Task: estimate the HSE06 on r2SCAN geometries result for an O atom (bonded to 2 In, 1 Ga and 1 Zn at 1.85 to 2.32 Å) in InGaZnO$_4$ with an amorphous structure (defect-free, melt-quenched sample 8) (remark: such values missed their lab check; a learned potential made the glass).
Answer: quadrupole coupling C_Q of ¹⁷O 2.86 MHz